Computed values

With GGA-PBEsol, we obtain for zinc-blende ZnSe a length of lattice vector a of 5.630 Å, a mass per unit volume of 5.373 g/cm3 and a mean nearest-neighbour distance of 2.438 Å. When it is measured, a = 5.667 Å (zinc blende, 300 K) and the density is 5.263 g/cm³ (stilleite, cubic, 298 K, X-ray cell volume).
Calculations on 1T-HfS2 (space group P-3m1) (+1.5% biaxial strain in the (0001) plane) with PBE+D3(BJ) yield a length of lattice vector a of 3.659 Å, a c lattice constant of 5.711 Å, a mass per unit volume of 6.084 g/cm3, a mean nearest-neighbour distance of 2.553 Å, a shortest S–neighbor distance in the first coordination shell of 2.553 Å and a distance from sulfur to the furthest atom in its first coordination sphere of 2.553 Å. In experiments on unstrained HfS2 (P-3m1), a = 3.635, c = 5.856 Å and the density is 6.03 g/cm³.
With r²SCAN, we obtain for Ba2 O9 Sr1 Ti3 (space group Cmmm, orthorhombic) (under biaxial strain of +1% in the (001) plane) a length of lattice vector a of 5.675 Å, a unit-cell edge length b of 17.00 Å, a c lattice constant of 3.942 Å, a mass per unit volume of 5.673 g/cm3, a mean nearest-neighbour distance of 2.149 Å and a shortest Ba–neighbor distance in the first coordination shell of 2.810 Å.
With GGA-PBE, we obtain for a two-dimensional crystal of Te2 W1 (uniaxial strain of +1% in the sheet plane, transverse to the shortest primitive vector) a length of lattice vector a of 3.478 Å, a unit-cell edge length b of 6.375 Å, a mean nearest-neighbour distance of 2.755 Å, a thickness d from the bottommost to the topmost atom of 4.171 Å, a shortest Te–neighbor distance in the first coordination shell of 2.714 Å and a distance from tellurium to the furthest atom in its first coordination sphere of 2.853 Å.